1. a-InGaZnO$_{4}$ cooled at a rate of 270 × 10¹² K/s, In atom (bonded to 5 O at 2.04 to 2.27 Å), defect-free, melt-quenched sample 8: r2SCAN (remark: such values missed their lab check, which had only other elements; a learned potential made the glass) C_Q (e²qQ/h) of ¹¹⁵In -277 MHz, EFG asymmetry parameter η 0.57
2. a-SiO$_{2}$ (4.1 OH/nm²), MoCl5 adsorbed on a full inhibitor layer of pinacolborane (bound by HBpin + H* → BC6H12O2* + H2; 2.8 per nm²), cell footprint 1.45 nm²: rev-vdW-DF2//r2SCAN+rVV10 (remark: not checked against measurements; one patch of a glass that a learned potential made; the reference layer relaxed to a lower form; the slab has a lower form) molecular adsorption energy, E(surface + molecule) − E(surface) − E(molecule) -0.59 eV